Computed values

[GGA-PBEsol] tetragonal SrHfO3, (1 0 0) surface plane, t_film = 11.4 Å: surface energy γ = 1.3 J/m^2
[MACE-MPA-0 (machine-learned potential)] TiTaNbC3 (I4mm), (1 1 0) surface plane, t_film = 6.6 Å: surface energy γ = 2.0 J/m^2
[r²SCAN] thortveitite-type Mg2As2O7 (C2/m), (1 1 0) surface plane, t_film = 5.2 Å (remark: doubtful: it includes the strain energy of another functional's geometry): surface energy γ = 0.7 J/m^2
[PBE+D3(BJ)] ordered Ga0.5Al0.5Sb (P3m1), (11-20) surface plane, t_film = 8.7 Å (remark: doubtful: it includes the strain energy of another functional's geometry): surface energy γ = 0.6 J/m^2
[SevenNet-l3i5 (machine-learned potential)] cuprite Cu2O, (1 1 1) surface plane, t_film = 4.9 Å: surface energy γ = 0.8 J/m^2
[PET-OMAD-S (machine-learned potential)] Ni2Si (Pnma), (100) surface, 7.4 Å film: surface energy γ = 2.1 J/m^2
[GGA-PBE] PbBi (P4/mmm), (1 1 0) surface plane, t_film = 12.5 Å: surface energy γ = 0.3 J/m^2
[GGA-PBE] Zn2Te3O8 (C2/c), (001) surface, 5.8 Å film (remark: doubtful: it includes the strain energy of another functional's geometry): surface energy γ = 0.3 J/m^2